First-principles data

hydroxylated monoclinic HfO2 (001) facet with 7.6 μ-OH groups per nm², surface O atom (bonded to H and 2 Hf; accepting an H bond from O, donating an H bond to O; 0.2 Å below the adsorbate-free surface's top heavy atom) beside reacted acetic acid (split into C2H3O2 (on Hf) and H (on O)), surface coverage 0.95 nm⁻² / r²SCAN on r²SCAN+rVV10 geometries (remark: other products may be lower) / atoms-in-molecules (AIM) charge on O in the ground state: -1.34 e / Bader atomic charge q(O) in the core-hole final state, hole charge counted: -0.83 e
hydroxylated α-Al2O3(0001) termination with 15.3 μ-OH/nm², surface O atom (bonded to H and 2 Al, and to Al of the adsorbate; donating 2 H bonds to O; 0.1 Å above the adsorbate-free surface's top heavy atom) beside the adsorbed product of the step O-AlMe2* + H2O → O-AlMe(OH)* + CH4 (earlier: AlMe3 monomer binds at O-H and loses Me as CH4), surface coverage 0.73 nm⁻² / r²SCAN on r²SCAN+rVV10 geometries (remark: the product may have lower forms) / atoms-in-molecules (AIM) charge on O in the ground state: -1.56 e / Bader atomic charge q(O) in the core-hole final state, hole charge counted: -0.95 e